- RhPd (space group #141), +1% uniaxial strain parallel to [001]: TM DOS within ~0.2 eV of EF 1.710 states/eV per atom, average Fermi velocity 2.999 10⁵ m/s, strain energy per atom 0.697 meV/atom, stress along the uniaxial loading direction (positive for tension) 2.040 GPa
- Ba4Mg4AsP3O2 (space group #38): HSEsol calculated bandgap energy 0.9 eV
- BAl5N5Sb (space group #156): mBEEF (remark: doubtful: it includes the strain energy of another functional's geometry) heat of formation -1.0 eV atom⁻¹
- Cu6Fe2GeS8 (space group P-4m2): DFT-PBEsol (remark: not the ground state) net spin moment 0.3 μB per atom
- Li2RuO3 (space group Immm): DFT-PBEsol (remark: doubtful) atomic volume 9 Å3/atom
- CaMnF6 (space group #149): DFT-PBEsol softest optical mode frequency at q = 0 (negative if unstable) 71.40 1/cm
- tetragonal calcium titanate perovskite, +0.8% uniaxial strain parallel to [100]: PET-OMAD-S (machine-learned potential) strain energy per atom 0.522 meV/atom, stress along the uniaxial loading direction (positive for tension) 1.870 GPa
- Cd2Zn2S3Se (space group #156): DFT-PBEsol atomic volume 23 Å3/atom
- Ga6AsP5 (space group #21), +1.6% uniaxial strain parallel to [010]: DFT-r2SCAN unit-cell edge length a 5.459 Å, lattice constant b 16.71 Å, lattice parameter c 5.460 Å, ρ 4.322 g/cc, mean nearest-neighbor separation 2.373 Å, minimum first-shell distance around Ga 2.366 Å
- TiMnPtIn (space group #216): DFT-r2SCAN (remark: doubtful) net spin moment 0.7 μB per atom
- SrPtCl6 (space group R-3m): rVV10 (remark: doubtful) me* 0.42 m₀
- perovskite-type Mn4C, +2.4% uniaxial strain parallel to [001]: SevenNet-l3i5 (machine-learned potential) atomic volume 11 Å3/atom
- NiGe2 (nickel digermanide) (space group #225): DFT-r2SCAN atomic volume 15 Å3/atom
- YZnAl (space group Imm2), on the lattice of YZnGa: DFT-PBEsol DOS within ~0.2 eV of EF 0.661 states/eV per atom
- PtBiS (space group #198): PET-MAD-S 1.6 (machine-learned potential) atomic volume 21 Å3/atom
- TaV3Cu2 (space group #2): PET-OMAD-S (machine-learned potential) atomic volume 13 Å3/atom
- CrB-type niobium monoboride (space group #63), -2% uniaxial strain parallel to [100]: PBEsol+DMFT largest paramagnetic-state d-shell local moment at long times 0.008 Bohr magnetons, maximum equal-time d-shell moment 1.681 Bohr magnetons, m*/m_band 1.067
- Ti8Sn (space group I4/mmm): PET-MAD-S 1.6 (machine-learned potential) atomic volume 18 Å3/atom
- YAlO2S (space group #99), -3.6% (001) biaxial strain, out-of-plane dimension fixed: DFT (LDA) calculated lowest direct band-gap energy E_dir 3.507 eV
- NbHfPt2S8 (space group C2/m): rev-vdW-DF2 calculated bandgap energy 0.0 eV
- MoSbO5 (space group #15), 4 GPa: DFT-r2SCAN atomic volume 12 Å3/atom
- Fr2HfCl6 (space group #164): PET-MAD-S 1.6 (machine-learned potential) softest optical mode frequency at q = 0 (negative if unstable) 38.59 1/cm
- In3AuAl2Sb6 (space group #25): DFT-PBEsol heat of formation 0.0 eV atom⁻¹
- TaTi2S2Se4 (space group #8), using the TaSn2S2Se4 cell parameters: rVV10 net spin moment 0.1 μB per atom